Computed values

Within DFT-r2SCAN, hexagonal Cu2GePd6 (space group No. 189) is found to have a N(E) within ~0.2 eV of EF of 0.421 states/eV per atom.
A (11-20)-oriented surface of hexagonal C2Hf4InSb (space group No. 187) (5.0 Å film) was studied in DFT (LDA), where its N(E) within ~0.2 eV of EF equals 0.587 states/eV per atom.
Within DFT-PBEsol, a (010)-oriented surface of monoclinic As6Sc5Ti (space group No. 12) (17.0 Å film) is found to have a N(E) within ~0.2 eV of EF of 0.296 states/eV per atom.
tetragonal Al5Cu4Rh (space group No. 83) was studied in vdW-DF, where its N(E) within ~0.2 eV of EF equals 0.235 states/eV per atom.